crystal & case & theory & remark & core-level N 1s binding-energy shift (relative to N bonded to H, C and N in gaseous benzotriazole) [eV] \\
\hline
monoclinic HfO$_2$ ($\bar{1}$11) surface after fluorination (18.3 × 10¹⁴ F atoms/cm²) & N atom (bonded to H, N and C) of intact adsorbed benzotriazole, 0.76 nm⁻² coverage & HSE06 ΔSCF on r²SCAN+rVV10 geometries & not checked against measurements; the surface is metastable, as it has a lower form; a bond of the surface opens & 1.62 \\